First-principles data

Compound & Symmetry & Case & Method & Remark & Result \\
\hline
clean rutile-type GeO$_2$(110) & - & etch step Br2(g) → Br (on 1 Ge) + Br (on 1 O) (Br2 breaking its Br-Br bond), simulation cell of 1.07 nm² & HSE06-D3(BJ)//r2SCAN+rVV10 & sensitive to the slab's thickness & theoretical E$_g$ of the thin slab before reaction, surface states included 3.49 eV; energy of the highest occupied state of the initial slab, referenced to vacuum -9.17 eV; slab LUMO energy vs. vacuum before the reaction step -5.68 eV; theoretical post-reaction thin-slab bandgap (products adsorbed, surface states included) 2.60 eV \\
magnesium oxide & - & magnesium-site scandium (Sc$_{Mg}$), charge 0, spin 1/2, about D4h symmetry, nucleus: Mg with 6 O at 2.10 to 2.11 Å, 2.98 Å from the atom with the most spin, mean of 4 alike & DD-PBE0 on HSE06 geometries & the isotropic part lacks core polarization & isotropic hyperfine constant a(²⁵Mg) 0.80 MHz; b(²⁵Mg) = (A∥ − a)/2 -0.23 MHz \\
gaseous InMe2(SH) & - & name: dimethyl(sulfanyl)indium & binary-encounter-Bethe (BEB) theory on G0W0 levels//ωB97X-D3(BJ) & not checked against measurements & total electron-impact ionization cross section at 10 eV 0.195 Å²; total electron-impact ionization cross section at 12 eV 1.23 Å²; total electron-impact ionization cross section at 15 eV 3.11 Å²; total electron-impact ionization cross section at 20 eV 6.69 Å²; total electron-impact ionization cross section at 30 eV 11.4 Å²; total electron-impact ionization cross section at 50 eV 14.9 Å² \\
monoclinic hafnia & - & oxygen vacancy neighboring hafnium-site scandium (V$_{O}$–Sc$_{Hf}$), charge +2, spin 1/2, on the O site with 3 Hf at a mean 2.08 Å, about C1 symmetry, nucleus: Hf with 6 O at 2.02 to 2.22 Å, 3.61 Å from the atom with the most spin & HSE & - & net unpaired spin inside the atomic Voronoi polyhedron -0.001 electrons; N$_d$↑ − N$_d$↓ in the atom's PAW sphere -0.001 electrons \\
LaCl$_3$(10$\bar{1}$0) slab & - & reaction La* + 3 Cl* + 2 HBr(g) → La vacancy + LaClBr2(g) + 2 HCl(g) at a top La atom (originally bonded to 8 Cl), surface area of 1.96 nm² per cell & r2SCAN+rVV10 & this method missed its lab check on which materials etch & overall reaction energy per removed atom 4.81 eV \\
In-Ga-Zn oxide (amorphous, 3:1:1 metal atomic ratio) & - & O atom (bonded to 3 In; 2.93 Å from the defect) at an O vacancy with one H 3.9 Å away (charge +1; as H on metal; the missing O was bonded to 1 In and 3 Zn; the metals nearest to the vacant site are Zn at 2.0 Å, Zn at 2.1 Å, Zn at 2.4 Å, In at 2.5 Å and In at 3.0 Å) & r²SCAN & not checked against measurements; a learned potential made the glass; without the cell's charged background, about 0.2 eV higher per unit of positive charge; with the core hole its sign may differ & O 1s binding energy shift in the initial-state approximation, relative to the O mean in the pristine film -0.18 eV; initial-state contribution to the O 1s binding energy shift, referenced to the same atom with no defect present -0.06 eV \\
monoclinic zirconium dioxide & - & zirconium-site scandium neighboring oxygen-site chlorine (Sc$_{Zr}$–Cl$_{O}$), charge +2, on the O site with 3 Zr at 2.05 to 2.16 Å, atom: Cl with 2 O at 1.73 to 2.25 Å, 1 Sc at 2.45 Å and 4 Zr at 2.69 to 3.25 Å, part of the defect & r2SCAN ΔSCF & such values missed their lab check, which had only other elements & Cl 2p XPS chemical shift vs. Cl on the O site (q = +1) 2.00 eV; initial-state Cl 2p binding-energy shift with respect to the Cl_O defect with charge +1 2.44 eV; final-state screening term in ΔE$_B$(Cl 2p) relative to Cl_O(q = +1) -0.44 eV \\
gas-phase reaction BMe2(Me-amd) → BMe2 + Me-amd & - & Me-amd: N,N'-dimethylacetamidinato & a collision-limit estimate on CCSD(T)//PBE0-D3(BJ) & not checked against measurements; the program warned about an electronic state & log10(k∞,max/s⁻¹) at 200 °C -34.6; log10(k∞,max/s⁻¹) at 300 °C -25.0; log10(k∞,max/s⁻¹) at 400 °C -18.2 \\
alpha-aluminum oxide & - & oxygen-site carbon neighboring aluminum-site carbon (C$_{O}$–C$_{Al}$), charge 0, spin 1/2, about C1 symmetry, nucleus: C with 1 C at 1.34 Å and 3 Al at 2.06 to 2.23 Å, part of the defect and with the most spin & HSE & - & A(¹³C) principal value (smallest in magnitude) -16.9 MHz; intermediate-magnitude principal value of the ¹³C hyperfine tensor -25.4 MHz; largest-magnitude principal component of the carbon-13 HFC tensor 181 MHz; part of the ¹³C hyperfine constant a$_{iso}$ due to core-electron spin polarization -79.6 MHz \\
silicon & - & tellurium at a substitutional site neighboring selenium at a substitutional site (Te$_{Si}$–Se$_{Si}$), charge 0, atom: Si with 3 Si at 2.33 to 2.34 Å and 1 Te at 2.57 Å, 2.6 Å from the defect & PBEsol ΔSCF on r2SCAN geometries & such values missed their lab check; one k-point can split like atoms by about 0.3 eV; the frozen core may make Si's shifts 10 to 20% too large; less sure, as charge may have moved towards the hole & Si 2p core-electron binding energy shift (ΔCEBE) relative to the pristine lattice 0.32 eV \\
amorphous oxide of Ga and Zn in the atomic ratio 1:1 & - & O atom (bonded to 2 Ga and 1 Zn; 3.35 Å from the defect) at an O vacancy holding one H (charge +1; as H on metal; the missing O was bonded to 2 Ga and 2 Zn; nearest metals Ga at 1.8 Å, Ga at 2.1 Å, Zn at 2.4 Å, Zn at 2.4 Å and Zn at 3.5 Å) & r²SCAN & not checked against measurements; a learned potential made the glass; without the cell's charged background, about 0.2 eV higher per unit of positive charge; with the core hole its sign may differ & O 1s binding energy shift in the initial-state approximation, relative to the O mean in the pristine film 0.33 eV; initial-state contribution to the O 1s binding energy shift, referenced to the same atom with no defect present 0.18 eV \\
wurtzite AlN & P63mc & C on N's site next to C on N's site, charge +3, spin 1/2, about Cs symmetry, nucleus: Al with 3 N at 1.81 to 2.19 Å, 2 C at 1.93 to 2.24 Å and 2 Al at 2.61 Å, 2.24 Å from the atom with the most spin & r2SCAN on HSE06 geometries & - & net unpaired spin inside the atomic Voronoi polyhedron 0.103 electrons \\